Formula, Space group, System, Theory, Remark, Result
Si3N4, P63/m, "β-Si3N4-type structure, in compression along [2-1-10], other stresses relaxed", r²SCAN, "the structure may change to another form before the highest stress; past the peak, where the crystal may have given way", relative volume change at 26% compressive strain -17.4 %
hexagonal GaN (gallium(III) nitride), "P63mc, No. 186", "wurtzite-type, stretched along [10-10] with transverse and shear stresses relaxed to zero", r²SCAN, -, volume change at 15% tensile strain 8.7 %; volume change at 17.5% tensile strain 10.7 %; volume change at 20% tensile strain 13.1 %; volume change at 22.5% tensile strain 19.5 %
AlN, P63mc, "wurtzite structure, under a constant hydrostatic pressure of 4 GPa, in tension along [2-1-10], other stresses relaxed, stress and strain counted from the hydrostatic state", r²SCAN, -, volume change at 15% tensile strain 2.8 %; volume change at 16.2% tensile strain 1.7 %
cubic NiAl (nickel monoaluminide), "Pm-3m, No. 221", "under uniaxial strain perpendicular to (100), in-plane lattice parameters fixed", r²SCAN, "run without spin, though a magnetic state lies lower at the highest stress", volume change at 1.2% tensile strain 1.2 %; volume change at 3% tensile strain 3.0 %; volume change at 6% tensile strain 6.0 %; volume change at 9% tensile strain 9.0 %; volume change at 12% tensile strain 12.0 %; volume change at 15% tensile strain 15.0 %
InSb, F-43m, "in tension along [110], other stresses relaxed", r²SCAN, -, volume change at 15% tensile strain 5.0 %; volume change at 17.5% tensile strain 5.3 %; volume change at 20% tensile strain 5.2 %; volume change at 22.5% tensile strain 4.0 %; volume change at 23.8% tensile strain 3.2 %; volume change at 25% tensile strain 1.1 %
cubic TiN (titanium mononitride), "Fm-3m, No. 225", "constant hydrostatic P = −2 GPa, (110)[1-10] shear, other σij relaxed, stress and strain referenced to the state under P alone", r²SCAN, -, ΔV/V0 at shear strain γ = 1.4% 0.0 %; ΔV/V0 at shear strain γ = 3.5% 0.2 %; ΔV/V0 at shear strain γ = 7% 0.8 %; ΔV/V0 at shear strain γ = 10.5% 1.8 %
RuAl, Pm-3m, "in uniaxial strain normal to (110), lateral lattice held", r²SCAN, "run without spin, though a magnetic state lies lower at the highest stress; past the first instability in r2SCAN", volume change at 18% tensile strain 18.0 %; volume change at 21% tensile strain 21.0 %; volume change at 24% tensile strain 24.0 %; volume change at 27% tensile strain 27.0 %; volume change at 30% tensile strain 30.0 %; volume change at 33% tensile strain 33.0 %
cubic Rh (rhodium metal), "Fm-3m, No. 225", "stretched along [100] with all other stress components relaxed to a constant 8 GPa hydrostatic pressure, stress and strain in excess of their hydrostatic values", r²SCAN, "run without spin, though a magnetic state lies lower at the highest stress; past the first instability in r2SCAN", volume change at 12.5% tensile strain 5.6 %; volume change at 15% tensile strain 6.6 %; volume change at 17.5% tensile strain 7.6 %; volume change at 20% tensile strain 8.6 %; volume change at 22.5% tensile strain 9.8 %; volume change at 25% tensile strain 11.1 %
cubic CoSi2 (cobalt disilicide), "Fm-3m, No. 225", "fluorite structure, [100] tension superimposed on a constant hydrostatic tension of 2 GPa, other stress components relaxed, stress and strain relative to the hydrostatic state", r²SCAN, "run without spin, though a magnetic state lies lower at the highest stress; past the first instability in r2SCAN", volume change at 30% tensile strain 10.9 %; volume change at 32.5% tensile strain 12.4 %; volume change at 35% tensile strain 13.8 %; volume change at 37.5% tensile strain 15.3 %; volume change at 40% tensile strain 16.9 %; volume change at 42.5% tensile strain 18.2 %
cubic C (carbon), "Fd-3m, No. 227", "constant hydrostatic P = −2 GPa, (111)[11-2] shear, other σij relaxed, stress and strain referenced to the state under P alone", r²SCAN, -, ΔV/V0 at shear strain γ = 1.4% 0.0 %; ΔV/V0 at shear strain γ = 3.5% 0.0 %; ΔV/V0 at shear strain γ = 7% 0.1 %; ΔV/V0 at shear strain γ = 10.5% 0.3 %; ΔV/V0 at shear strain γ = 14% 0.5 %; ΔV/V0 at shear strain γ = 17.5% 0.8 %
cubic Mo (molybdenum), "Im-3m, No. 229", "under (112)[11-1] shear, all other stress components relaxed", r²SCAN, past the first instability in r2SCAN, ΔV/V0 at shear strain γ = 28% 2.9 %; ΔV/V0 at shear strain γ = 31.5% 3.4 %; ΔV/V0 at shear strain γ = 35% 3.9 %; ΔV/V0 at shear strain γ = 38.5% 4.5 %; ΔV/V0 at shear strain γ = 42% 5.0 %
hexagonal MoS2 (molybdenum disulphide), "P63/mmc, No. 194", "2H, uniaxial tensile stress along [2-1-10]", r²SCAN+rVV10, the structure may change to another form before the highest stress, volume change at 15.3% tensile strain 6.0 %; volume change at 15.6% tensile strain 4.9 %; volume change at 15.9% tensile strain 4.4 %; volume change at 16.2% tensile strain 4.8 %; volume change at 16.9% tensile strain 5.1 %; volume change at 17.5% tensile strain 4.6 %